First-principles data

* cubic perovskite SrCoO3 (Pm-3m), spins alternating (110) planes: AM05 density of states within about 0.4 eV of the Fermi level 0.870 states/eV per atom, largest spin moment on one atom 1.818 μB [lab value: SrCoO3 (cubic perovskite, Pm-3m): ordered moment = 2.1 μB (polycrystal, for Co, electrochemical synthesis)]
* simple cubic elemental antimony: rev-vdW-DF2 (remark: doubtful) density of states within about 0.4 eV of the Fermi level 0.495 states/eV per atom
* Fe₇CoPdNi₅ (P4mm, no. 99): WC density of states within about 0.4 eV of the Fermi level 0.930 states/eV per atom, spin polarisation near the Fermi level -26.81 %, largest spin moment on one atom 2.670 μB
* ordered Ge₀.₅Si₄.₅C₂ (Cm, no. 8), biaxial ε_∥ = +1%, (100) plane: r2SCAN meta-GGA density of states within about 0.4 eV of the Fermi level 0.071 states/eV per atom, energy relative to the unstrained cell 2.700 meV/atom, mean in-plane stress, positive in tension 3.111 GPa
* WMo₂N₃ (P6̄m2, no. 187), +2% biaxial strain in (112̄0), no Poisson relaxation: DFT-LDA density of states within about 0.4 eV of the Fermi level 0.508 states/eV per atom
* Ru₄Pt₂NiAl₇ (P4mm, no. 99), +2.4% strain along [110], no Poisson relaxation: DFT (PBEsol) density of states within about 0.4 eV of the Fermi level 0.458 states/eV per atom, energy relative to the unstrained cell 8.031 meV/atom, uniaxial stress, positive in tension 7.990 GPa
* ordered Si₀.₅Ge₀.₂₅Sn₀.₂₅ (Cm, no. 8), -3.6% uniaxial deformation along [100]: r²SCAN+rVV10 density of states within about 0.4 eV of the Fermi level 0.104 states/eV per atom
* Lu₂CoZn₄Pb₄ (Pmm2, no. 25): DFT (PBE) density of states within about 0.4 eV of the Fermi level 0.499 states/eV per atom
* SrMg₄Al (P6̄m2, no. 187): r2SCAN meta-GGA density of states within about 0.4 eV of the Fermi level 0.379 states/eV per atom
* Ca₂Ni₆P₅ (I4/mmm, no. 139): r2SCAN meta-GGA density of states within about 0.4 eV of the Fermi level 0.525 states/eV per atom
* CoPd (R3̄m, no. 166): WC density of states within about 0.4 eV of the Fermi level 1.225 states/eV per atom, spin polarisation near the Fermi level -72.48 %, largest spin moment on one atom 1.942 μB [lab value: CoPd (phase not stated): ordered moment = 2 μB (for Co, neutron diffraction)]
* C₅Si₇ (P3m1, no. 156), under 1.5 GPa pressure: r²SCAN+D3(BJ) density of states within about 0.4 eV of the Fermi level 0.162 states/eV per atom
* ordered W₀.₂₅Mo₀.₇₅S₀.₂₅Te₁.₇₅ (Pm, no. 6), shear strain of +2.25% between the [010] and [001] directions: DFT-LDA density of states within about 0.4 eV of the Fermi level 0.347 states/eV per atom
* SrV₂C₂ (P4mm, no. 99), ↑↓↑↓ spin stacking of (100) planes: DFT (PBE) density of states within about 0.4 eV of the Fermi level 0.733 states/eV per atom, largest spin moment on one atom 0.000 μB, energy relative to the ferromagnetic start 2.45 meV per V atom
* NbW3S4Se4 (Pm), +1.5% uniaxial strain along [010], other dimensions held: PBE+D3(BJ) density of states within about 0.4 eV of the Fermi level 0.249 states/eV per atom, energy relative to the unstrained cell 2.552 meV/atom, uniaxial stress, positive in tension 2.958 GPa
* ordered TaW₀.₅Mo₀.₅S₄ (Pmm2, no. 25), -3% biaxial strain in (010), no Poisson relaxation: DFT-LDA density of states within about 0.4 eV of the Fermi level 0.413 states/eV per atom
* Cu3Zn3OS5 (P3m1): r²SCAN+D3(BJ) density of states within about 0.4 eV of the Fermi level 0.210 states/eV per atom
* CaCr₄O₈ (R3̄m, no. 166): DFT (PBEsol) density of states within about 0.4 eV of the Fermi level 0.497 states/eV per atom, spin polarisation near the Fermi level 99.88 %, largest spin moment on one atom 2.552 μB
* ordered AsGa₀.₇₅Al₀.₂₅N₂ (P4̄, no. 81): DFT (PBE) density of states within about 0.4 eV of the Fermi level 0.082 states/eV per atom
* Ge₂Sn (P3m1, no. 156): PW91 density of states within about 0.4 eV of the Fermi level 0.147 states/eV per atom
* CoAl (cobalt monoaluminide) (R3̄m, no. 166), ↑↓↑↓ spin stacking of (101̄1) planes: DFT-LDA density of states within about 0.4 eV of the Fermi level 1.088 states/eV per atom, largest spin moment on one atom 0.001 μB
* Ta2WMoSe8 (P3m1): r2SCAN meta-GGA density of states within about 0.4 eV of the Fermi level 0.335 states/eV per atom
* Zr2Sn3Se10 (C2/m), +3% biaxial strain in the (100) plane: DFT-LDA density of states within about 0.4 eV of the Fermi level 0.296 states/eV per atom
* W₂TiVO₈ (Pmmm, no. 47), biaxial ε_∥ = -1.5%, (001) plane: PW91 (remark: doubtful) density of states within about 0.4 eV of the Fermi level 0.577 states/eV per atom